First-principles data

r2SCAN+D3(BJ) predicts that AgO2F6 (P-1) (at 1 GPa) has a calculated band gap of 1.02 eV. r2SCAN+D3(BJ)-ATM predicts that VTaP2 (Imm2, No. 44) has a volume of 14.4 Å³/atom.